Calculated properties

HSE06 predicts that Ba5Ga4Se10 in Fmm2, #42 has a computed Eg (direct) of 2.85 eV. r2SCAN+rVV10 gives K2WCl6 in I4/m, #87 a computed Eg (direct) of 0.39 eV. HSE06 gives Cs4Pb5 in I4, #79 a computed Eg (direct) of 1.12 eV. r2SCAN predicts that BeCrVO4 in Pnma, #62 has a computed Eg (direct) of 0.77 eV.